DFT results

[r2SCAN] bismuth indate (space group R3c, rhombohedral): incompressibility = 88 GPa
[r2SCAN] ordered SrAu2Ga0.5Al1.5 (space group P-4m2, tetragonal): incompressibility = 81 GPa
[r2SCAN] CaNi4Ga8 (space group I4/mmm, tetragonal): incompressibility = 121 GPa
[r2SCAN] Sr2ScInS5 (space group Cmc2_1, orthorhombic): incompressibility = 46 GPa
[r2SCAN] Ba2Pd6AuBi (space group R-3, rhombohedral): incompressibility = 83 GPa
[r2SCAN] MgHf3N (space group Cmcm, orthorhombic): incompressibility = 123 GPa
[r2SCAN] MgS2 (space group Pa-3, cubic): incompressibility = 66 GPa
[r2SCAN] Mg2Ag2Sn (space group P4/mbm, tetragonal): incompressibility = 64 GPa
[r2SCAN] ScPd2Si (space group Cmcm, orthorhombic): incompressibility = 151 GPa
[r2SCAN] LaNiRhSnSb (space group P4/nmm, tetragonal): incompressibility = 109 GPa
[r2SCAN] PaAs2 (space group P4/nmm): incompressibility = 115 GPa
[r2SCAN] HfPd6Bi (space group P4/mmm): incompressibility = 159 GPa
[r2SCAN+rVV10] Pd2PtSe6 (space group C2/m, monoclinic): incompressibility = 36 GPa
[r2SCAN+rVV10] CaIn2Se4 (space group I422, tetragonal): incompressibility = 36 GPa
[r2SCAN] Fe2Co3Ge (space group P-3m1, trigonal): incompressibility = 200 GPa
[r2SCAN+U] Mn5Cr4O12 (space group P-1, triclinic): incompressibility = 177 GPa